DFT results

Task: estimate the HSE06 on r2SCAN geometries result for an O atom (neighbours Ga at 1.86 Å (which has 5 O), Ga at 1.87 Å (4 O), Ga at 1.90 Å (5 O); 3.82 Å from the defect) at an O vacancy (charge 0; the missing O was bonded to 3 Ga; nearest metals Ga at 1.5 Å, Ga at 1.8 Å, Ga at 2.1 Å, Ga at 3.2 Å and Ga at 3.5 Å) in In-Ga-O in the amorphous phase (In:Ga at. ratio 1:5) (remark: such values missed their lab check; a learned potential made the glass).
Answer: quadrupole coupling C_Q of ¹⁷O 5.28 MHz and field-gradient asymmetry η 0.52

Task: estimate the HSE06 (relaxed in HSE06) result for a substitutional nitrogen impurity (N_O) in low-density (5.53 g cm⁻³) amorphous InGaZnO<sub>4</sub> (oxygen site, nearest neighbors in the defect-free cell: Ga 1.90 Å, Zn 2.02 Å, In 2.11 Å, Zn 2.12 Å) (remark: a learned potential made the glass; not checked against measurements, and a related check on crystals missed; one site in one model).
Answer: transition level below conduction band (+1/0) 0.58 eV, transition level below conduction band (0/-1) 1.29 eV, transition level above valence band (+1/-1) 1.77 eV, transition level above valence band (+1/0) 2.13 eV and transition level above valence band (0/-1) 1.41 eV

Task: estimate the PBEsol ΔSCF on r2SCAN+rVV10 geometries result for a surface Ni atom (bonded to 6 Al and 4 Ni, and to C and S of the adsorbate; 0.1 Å below the adsorbate-free surface's top heavy atom) beside intact adsorbed COS on NiAl(110) (clean surface) (surface coverage 1.08 nm⁻²) (remark: its lab check passed, but had no case like this; at best metastable, as a reacted form is lower).
Answer: core-level Ni 2p3/2 binding energy (from the Fermi level, calibrated to one measured line) 852.60 eV and core-level Ni 2p3/2 binding-energy shift (relative to the substrate's own line) -0.27 eV

Task: estimate the r2SCAN meta-GGA result for monoclinic hafnium dioxide [P2<sub>1</sub>/c, #14] (baddeleyite, a < b < c, β = 100°, (010) biaxial loading, ε<sub>xx</sub> = ε<sub>yy</sub> > 0, σ<sub>zz</sub> = 0 with z normal to the plane) (remark: past the first instability in r2SCAN).
Answer: mean in-plane true stress (at 5% biaxial strain) 14.2 GPa, mean in-plane true stress (at 6% biaxial strain) 15.0 GPa, mean in-plane true stress (at 7% biaxial strain) 14.5 GPa and mean in-plane true stress (at 8% biaxial strain) 13.2 GPa

Q: What does r2SCAN meta-GGA give for an O atom (bonded to 4 Zn; 2.60 Å from the defect) at an O vacancy holding two H (charge 0; as two H on metals; the missing O was bonded to 3 In and 1 Zn; nearest metals Zn at 1.9 Å, In at 2.1 Å, In at 2.2 Å, In at 2.7 Å and Zn at 3.2 Å) in amorphous In-Zn oxide (In:Zn = 1:1) (remark: not checked against measurements; a learned potential made the glass; with the core hole its sign may differ)?
A: The initial-state O 1s binding-energy shift (relative to its element's mean in the defect-free film) is -0.18 eV and the initial-state O 1s binding-energy shift (relative to the same atom without the defect) is 0.06 eV.

Q: What does r2SCAN meta-GGA give for Ge [Fd-3m] (under a constant hydrostatic tension of 2 GPa, in shear on (111) along [11-2], other stresses relaxed, stress and strain counted from the hydrostatic state)?
A: The volume change (at 21% shear strain) is -0.4 %, the volume change (at 24.5% shear strain) is -0.7 %, the volume change (at 28% shear strain) is -1.2 %, the volume change (at 31.5% shear strain) is -1.9 %, the volume change (at 35% shear strain) is -2.4 % and the volume change (at 38.5% shear strain) is -3.0 %.

Task: estimate the HISS result for a-In-Zn-O (In:Zn = 1:2) containing an O_i defect (at a site where it rests at charge 0 as a peroxide ion, with O bonded to Zn at 1.95 Å, Zn at 2.30 Å, In at 2.31 Å, and O bonded to Zn at 1.93 Å, Zn at 2.11 Å, Zn at 2.41 Å) (remark: a learned potential made the glass; not checked against measurements, and a related check on crystals missed; one site in one model).
Answer: transition level below conduction band (0/-2) 0.99 eV and transition level above valence band (0/-2) 1.94 eV

Task: estimate the ωB97M-V//ωB97X-D3(BJ) result for gaseous TaMeCl2 (name: dichloro(methyl)tantalum) (remark: a ground state's spin is unsure).
Answer: Ta 5d share of the orbital emptied by vertical ionization 87 %, Cl 3p share of the orbital emptied by vertical ionization 4 %, H 1s share of the orbital emptied by vertical ionization 4 % and root-mean-square radius of the orbital emptied by vertical ionization 1.4 Å